* Hf2CoN in #63, uniaxial strain ∥ [010]: -0.8%: HSEsol calculated band gap 0.00 eV